Formula, Symmetry, Method, Result
BaCa4Au2, "P2_1/m, No. 11", DFT-r2SCAN, partial DOS of Ba 5d states at EF per eV and Ba atom 1.32; partial DOS of Ca 3d states at EF per eV and Ca atom 0.63; partial DOS of Au 5d states at EF per eV and Au atom 0.046
La2PdAu3Ga4, "P-4m2, No. 115", DFT-r2SCAN, V/N 20.5 Å³/atom